compound; symmetry; case; theory; substitution energy E_sub [eV]
AgPdZn2; P4/mmm; iron replacing palladium, 1 in 8; DFT (PBEsol); 1.49